Relaxed structures from a DFT study of the aqueous cleavage of the Si-O bond of Si(OH)3-OTi(OH)3 (a cluster model of a silicate of Ti) by H3PO4; 3 further explicit waters

They can include metastable forms and fragments. Learned potentials proposed many of the starting structures.

An intermediate (15 H, 14 O, 1 P, 1 Si and 1 Ti atoms, singlet), relaxed in B3LYP-D4 in a continuum of water:
32
pbc="F F F"
O -2.433 -2.697 2.377
Ti -1.786 -1.134 1.737
O -3.028 -0.264 0.708
O -1.153 0.015 3.212
O -0.499 -1.373 0.63
Si 0.1 -1.271 -1.117
O 0.785 -1.115 -2.707
O -1.312 -0.489 -1.575
O 0.236 -2.933 -1.139
O 2.493 0.827 1.457
P 1.787 0.989 0.161
O 0.474 1.834 0.351
O 1.405 -0.347 -0.528
O 2.708 1.734 -0.876
O 1.661 1.348 -3.238
O -0.717 2.192 -1.935
O 1.211 0.565 3.755
H -2.118 -3.592 2.169
H -3.979 -0.458 0.716
H -0.146 0.263 3.445
H 0.266 -1.541 -3.403
H -2.013 -0.408 -0.896
H -0.084 -3.362 -0.332
H 1.265 1.419 4.212
H -0.018 2.058 -0.515
H 1.708 0.686 2.895
H 2.39 1.641 -1.836
H 2.185 1.413 -4.051
H 1.362 0.395 -3.157
H 0.045 2.147 -2.549
H -1.079 1.275 -1.96
H -1.713 0.185 3.988

An intermediate (15 H, 14 O, 1 P, 1 Si and 1 Ti atoms, singlet), relaxed in B3LYP-D4 in a continuum of water:
32
pbc="F F F"
O -1.395 1.737 -0.837
Ti -1.087 -0.426 -0.915
O -1.096 -2.266 -0.556
O -2.032 -0.17 1.059
O 0.507 -0.076 -0.213
Si 1.61 0.894 0.58
O 1.145 1.789 1.909
O 3.206 0.857 0.115
O 1.21 2.207 -0.52
O -0.285 -1.198 2.768
P 1.028 -1.676 2.231
O 0.832 -2.804 1.141
O 1.923 -2.396 3.335
O 1.972 -0.582 1.724
O -0.757 -0.325 -2.694
O -3.203 -0.395 -1.4
O 1.221 1.472 -3.163
H -1.814 2.127 -1.619
H -1.896 -2.815 -0.586
H -2.194 0.757 1.294
H -1.424 -0.538 1.766
H 3.73 0.176 0.561
H -0.061 0.327 -2.984
H 1.26 1.339 2.757
H 0.062 -2.651 0.502
H 1.6 3.066 -0.307
H -0.481 2.135 -0.766
H 1.275 1.815 -2.235
H -3.839 -0.747 -0.756
H -3.469 -0.731 -2.272
H 1.487 -3.14 3.784
H 0.967 2.237 -3.701

The products' complex (15 H, 14 O, 1 P, 1 Si and 1 Ti atoms, singlet), relaxed in B3LYP-D4 in a continuum of water:
32
pbc="F F F"
O -2.182 -1.883 2.476
Ti -1.293 -0.723 1.33
O -3.152 -0.081 0.45
O 0.552 -0.65 2.262
O -0.787 -1.666 0.066
Si 1.535 -0.69 -2.361
O 1.883 -0.555 -3.942
O -0.081 -0.851 -2.302
O 2.315 -1.946 -1.663
O 2.572 -0.343 0.657
P 2.515 0.978 -0.074
O 1.67 2.062 0.513
O 2.027 0.683 -1.572
O 3.978 1.591 -0.263
O -0.845 1.267 0.634
O -2.078 1.037 -1.785
O -1.775 0.78 3.254
H -2.259 -2.821 2.242
H -3.013 0.282 -0.461
H 1.367 -0.551 1.666
H 2.801 -0.408 -4.214
H -3.813 -0.788 0.371
H 2.562 -1.764 -0.732
H -2.538 0.512 3.789
H -0.414 -1.219 -1.426
H -1.965 1.689 2.974
H 4.645 0.959 -0.582
H 0.107 1.58 0.639
H -1.186 1.437 -0.274
H -2.392 1.65 -2.466
H -1.406 0.458 -2.207
H 0.648 -0.028 3.001

The products' complex (15 H, 14 O, 1 P, 1 Si and 1 Ti atoms, singlet), relaxed in B3LYP-D4 in a continuum of water:
32
pbc="F F F"
O 0.866 -2.657 -0.688
Ti -0.974 -1.716 -0.333
O -2.62 -0.474 -0.583
O -1.501 -2.435 -2.639
O -0.562 -1.16 1.169
Si 1.197 1.605 2.086
O 2.025 2.489 3.171
O 2.008 1.445 0.665
O 0.94 0.189 2.82
O -0.166 2.281 -0.796
P -1.073 2.595 0.368
O -2.386 1.882 0.448
O -0.236 2.348 1.712
O -1.41 4.155 0.427
O -0.077 -0.208 -1.65
O -1.921 -3.288 -0.024
O 2.887 -1.087 -0.156
H 1.676 -2.088 -0.476
H -2.547 0.464 -0.198
H -0.898 -2.109 -3.325
H 2.368 3.358 2.915
H 1.477 1.761 -0.104
H 0.366 -0.428 2.278
H 2.59 -0.205 0.166
H -2.998 -0.4 -1.474
H 3.488 -1.42 0.528
H -0.145 0.743 -1.345
H -0.634 4.737 0.355
H 0.856 -0.349 -1.872
H 1.005 -3.044 -1.567
H -2.059 -3.586 0.889
H -1.542 -3.396 -2.766

The reactants' complex (15 H, 14 O, 1 P, 1 Si and 1 Ti atoms, singlet), relaxed in B3LYP-D4 in a continuum of water:
32
pbc="F F F"
O -1.208 -1.031 -0.561
Ti 0.248 -1.827 0.804
O -0.37 -3.5 0.379
O -2.782 0.671 1.748
O 1.492 -1.489 -0.51
Si 2.325 -0.416 -1.402
O 3.777 -0.992 -1.875
O 2.486 0.952 -0.477
O 1.588 -0.034 -2.803
O -1.547 3.536 -1.637
P -0.607 2.375 -1.083
O 0.847 3.017 -1.234
O -0.696 1.133 -1.941
O -0.962 2.186 0.367
O 0.528 0.269 1.421
O -1.38 -1.536 2.17
O 1.326 -2.294 2.193
H -1.03 -0.202 -1.101
H -0.979 -3.612 -0.369
H -3.595 0.497 1.249
H 4.4 -1.31 -1.204
H 2.069 0.864 0.406
H 0.719 0.423 -2.673
H -1.475 3.698 -2.593
H 1.565 2.37 -1.008
H -1.996 -2.284 2.226
H 0.586 0.394 2.381
H -0.07 0.993 1.071
H -2.231 1.245 1.163
H -1.939 -0.708 2.041
H 1.039 -2.428 3.11
H -2.126 -0.963 -0.258

The reactants' complex (15 H, 14 O, 1 P, 1 Si and 1 Ti atoms, singlet), relaxed in B3LYP-D4 in a continuum of water:
32
pbc="F F F"
O -1.342 -0.737 -0.726
Ti -0.177 -1.896 0.645
O -1.011 -3.403 0.017
O -1.888 -1.442 1.921
O 1.247 -1.71 -0.5
Si 2.402 -0.769 -1.154
O 3.783 -1.588 -1.447
O 2.649 0.485 -0.098
O 1.987 -0.176 -2.613
O -0.633 3.739 -1.765
P -0.012 2.458 -1.048
O 1.534 2.842 -0.948
O -0.196 1.293 -1.988
O -0.591 2.282 0.336
O 0.355 0.079 1.458
O -2.848 0.863 0.892
O 0.628 -2.619 2.105
H -0.879 -0.026 -1.256
H -1.549 -3.353 -0.789
H -2.576 -2.127 1.907
H 4.218 -2.056 -0.719
H 2.089 0.424 0.706
H 1.188 0.408 -2.576
H -0.682 4.534 -1.207
H 2.085 2.08 -0.631
H -3.705 1.312 0.867
H 0.305 0.147 2.424
H -0.051 0.917 1.084
H -2.343 -0.585 1.721
H -2.151 1.539 0.702
H 0.275 -2.646 3.008
H -2.11 -0.268 -0.328
